r²SCAN+rVV10//rev-vdW-DF2 predicts that cod adsorbed on Pt(111) (cod: 1,5-cyclooctadiene) (remark: the same calculation in rev-vdW-DF2 missed its lab check) has an Ead (negative = bound) of -2.73 eV and an energy of formation from CH4(g) and H2(g) of 6.48 eV.

r²SCAN+rVV10 predicts that Sc,F-codoped polar orthorhombic HfO2 (Pca2₁) with Sc on 12.5% of cation sites and F on 6.25% of anion sites (stress-free, one Hf28Sc4O60F4 SQS, most favourable unconstrained ferroelectric reversal path identified in a cell of 32 f.u.) (remark: not checked against measurements) has a polarisation switching barrier of 48.7 meV per formula unit.